DFT results

At the SevenNet-l3i5 (machine-learned potential) level, Ba4GeTeIBr (P2/m) shows a polycrystalline transverse sound velocity of 1.378 km/s and an elastic Debye temperature θD of 130.3 K.
According to HISS, Sc2YN3 (100) (Pmmn) (d_slab = 4.9 Å) has an electron affinity (EA) of 2.59 eV.
At the PET-OMAD-S (machine-learned potential) level, AgBaSi (P6_3/mmc) shows a G_Hill of 19.13 GPa, a polycrystalline Young's modulus (Hill) of 50.69 GPa, a C11 of 81.58 GPa, a C12 of 48.43 GPa, a C13 of 29.61 GPa and a C33 of 64.63 GPa.
At the r2SCAN level, antimony on the selenium site in HgAg2SiS2Se2 (C2) (substitution level 1/8) (remark: doubtful) shows a total magnetization of the cell of 0.333 μB and a largest on-site spin moment of 0.080 μB.
According to LDA, a neutral tin-site vacancy in SnAlV6 (Pm-3) (32-site supercell, all Δμ = 0 relative to the elemental phases) (remark: doubtful: it includes the strain energy of another functional's geometry) has a formation energy of 4.31 eV.
At the PBEsol level, a neutral molybdenum-site vacancy in MoW3Nb2C6 (Pmm2) (calculated in a cell of 48 atoms) shows a density of electronic states g(E) within roughly 0.4 eV on either side of the Fermi level of 0.412 states/eV per atom.
At the PET-OMAD-S (machine-learned potential) level, SnCdPb2Se4 (R3m) shows a bulk modulus B of 54 GPa.
At the HSE06 level, TaCs3O4 (100) (I-42m) (d_slab = 6.1 Å) shows an average nearest-neighbor distance of 2.261 Å, a film thickness measured between the outermost atomic centers of 5.532 Å and a shortest interatomic distance of 1.849 Å.